Calculated properties

Compound	Case	Functional	Remark	Reactive adsorption energy from the gas (negative if exothermic) [eV]
hydroxylated wurtzite ZnO(0001) (5.6 bridging OH per nm²) with adsorbed Cl₂	coverage 0.92 per nm², reacted: split into Cl (on Zn) and Cl (on O and Zn), 1 Cl-Cl bond opened	ωB97M-V//r2SCAN+rVV10	not checked against measurements; the slab has an unscreened polarization field; other products may be lower	-2.14
SiMe3(OH) adsorbed on bare monoclinic HfO2(-111)	coverage 0.76 per nm², reacted: split into SiC3H9O (on Hf) and H (on O), 1 O-H bond opened	RPBE-D3//r2SCAN+rVV10	not checked against measurements; other products may be lower	-1.83
SiH3(NiPr2) adsorbed on bare bixbyite In2O3(111)	coverage 0.56 per nm², reacted: its Si on 1 O, rearranged, and in the adsorbate 1 Si-H bond opened and 1 N-H bond formed, and in the surface 1 In-O bond opened	rev-vdW-DF2//r2SCAN+rVV10	not checked against measurements; electrons probably enter the slab's conduction band, so it's sensitive to the cell and method; other products may be lower	-3.39
acetic acid adsorbed on bare α-Al2O3(1-102)	coverage 0.82 per nm², reacted: split into C2H3O2 (on Al) and H (on O), 1 O-H bond opened	r2SCAN+rVV10	other products may be lower	-3.14
O₂/β-Si₃N₄(10-10) with 4.5 NH₂ and 4.5 NH per nm²	coverage 0.76 per nm², reacted: split into O (on Si) and NOH2 (with NH2 from the surface, unbound), 1 O-O bond opened	r2SCAN+rVV10	not checked against measurements; other products may be lower	-0.24
MgCp2 adsorbed on fluorinated rutile SnO2(110), with 4.7 terminal F and 4.7 bridging F per nm²	coverage 0.78 per nm², reacted: its Mg on 2 F and 1 O, rearranged, and in the adsorbate 6 Mg-C bonds opened and 1 C-C bond formed	rev-vdW-DF2//r2SCAN+rVV10	not checked against measurements; electrons probably enter the slab's conduction band, so it's sensitive to the cell and method; depends on the slab's thickness; other products may be lower	-3.58
atomic N adsorbed on GaAs(100)-(2×2), ending in As dimers with one H each	coverage 0.78 per nm², reacted: NH (with H from the surface, on As and Ga)	RPBE-D3//r2SCAN+rVV10	not checked against measurements; other products may be lower	-4.53
pyridine adsorbed on Pt(111), with a quarter layer of O in fcc hollows (2×2)	coverage 0.94 per nm², reacted: split into C5H4N (on O and Pt) and H (on Pt), 1 C-H bond opened	vdW-DF2	not checked against measurements; other products may be lower	-1.28
B₂H₆ adsorbed on GaN(0001) with OH on 3/4 of the top Ga atoms and H₂O on the remaining 1/4	coverage 0.95 per nm², reacted: split into B2OH6 (with OH from the surface, unbound) and H (on Ga), 1 B-H bond opened	r2SCAN+rVV10	not checked against measurements; the slab has an unscreened polarization field; the surface is metastable, as it has a lower form; other products may be lower	-0.83
CF₂ adsorbed on AlN(0001) with OH on 3/4 of the top Al atoms and H₂O on the remaining 1/4	coverage 1.00 per nm², reacted: CHF2 (with H from the surface, on O)	RPBE-D3//r2SCAN+rVV10	not checked against measurements; the slab has an unscreened polarization field; the surface is metastable, as it has a lower form; other products may be lower	-2.70
CF₂ adsorbed on F-bearing α-quartz SiO₂(0001) (9.7 F per nm²)	coverage 0.70 per nm², reacted: CF3 (with F from the surface, on Si)	rev-vdW-DF2//r2SCAN+rVV10	not checked against measurements; other products may be lower	-0.75
NF3 adsorbed on Ge(100)-(2×1), with one OH and one H on each dimer, and every OH on the same side of the row	coverage 0.78 per nm², reacted: split into NF2 (on Ge) and F (on Ge), 1 F-N bond opened	ωB97M-V//r2SCAN+rVV10	not checked against measurements; other products may be lower	-2.56